Calculated properties

DFT-PBEsol run on NpB6 (space group P4/mmm), neutral boron vacancy (VB) (site 1 of 2), 28-atom cell, B-rich finished: defect formation energy = 2.09 eV
DFT-HSE06 run on MgAs2O6 (space group P-31m), (11-20) surface, 7.2 Å film finished: surface formation energy = 1.35 J/m^2
DFT-r2SCAN run on RbScO2 (space group I-42d), (110)-oriented surface, 8.4 Å film finished: ionisation energy = 4.42 eV
DFT-r2SCAN run on TiVRhGa (space group F-43m), (110)-oriented surface, 6.5 Å film finished: surface formation energy = 2.21 J/m^2